Simulation summary

When the band of the O-H stretch of hydrogen-bonded OH bonded to Hf and Si (one mode per cell) at the reacting site before the step O-HfCl3* + O → O-HfOCl2* + Cl (earlier: HfCl4 binds at O-H and loses Cl as HCl) on (101)-oriented alpha-cristobalite SiO<sub>2</sub> with 4.9 Q3 Si-OH surface sites per nm² (1.6 nm² per periodic cell) is calculated with r²SCAN+rVV10 (remark: not checked against measurements), the IR intensity per cell from the dynamic dipole normal to the surface is 0.2 km/mol.